Simulation summary

r²SCAN+rVV10 predicts that CsHg2I5 (space group P21/m) has a total magnetic moment per atom of 0.00 μB per atom.
DFT (r2SCAN) predicts that orthorhombic Cu2FeGeSe4 (space group Pmn2_1) has a total magnetic moment per atom of 0.00 μB per atom.
r²SCANh predicts that orthorhombic CuMnNiO4 (space group Imma) has a total magnetic moment per atom of 0.57 μB per atom.
hybrid DFT (HSE06) predicts that hexagonal Bi2Ge3O9 (space group P6_3/m) has a total magnetic moment per atom of 0.00 μB per atom.
HSE06+D3 predicts that tetragonal ordered AgIn0.5Al0.5Se2 (space group I-4) has a total magnetic moment per atom of 0.00 μB per atom.
DFT (r2SCAN) predicts that orthorhombic Si4Sr3 (space group Immm) has a total magnetic moment per atom of 0.00 μB per atom.
r²SCAN+rVV10 gives orthorhombic AgS3SrY (space group Cmcm) a total magnetic moment per atom of 0.00 μB per atom.
DFT (r2SCAN) gives Ta8InC4 (space group C2/m) a total magnetic moment per atom of 0.00 μB per atom.
r²SCAN+rVV10 gives monoclinic AsK2S3 (space group C2/m) a total magnetic moment per atom of 0.00 μB per atom.
r²SCAN+U gives monoclinic CaMn2O4 (space group P2_1/c) a total magnetic moment per atom of 0.00 μB per atom.
DFT (r2SCAN) gives cubic GdIn3 (space group Pm-3m) a total magnetic moment per atom of 0.00 μB per atom.
DFT (r2SCAN) gives hexagonal LaScZn4 (space group P6/mmm) a total magnetic moment per atom of 0.00 μB per atom.
DFT (r2SCAN) predicts that schafarzikite-type MnO4Sb2 has a total magnetic moment per atom of 0.00 μB per atom.
DFT (r2SCAN) predicts that orthorhombic Au4InMg (space group Cmmm) has a total magnetic moment per atom of 0.00 μB per atom.
hybrid DFT (HSE06) predicts that cadmium thiogallate (CdGa2S4) has a total magnetic moment per atom of 0.00 μB per atom.
DFT (r2SCAN) predicts that cubic N6WZr3 (space group I2_13) has a total magnetic moment per atom of 0.00 μB per atom.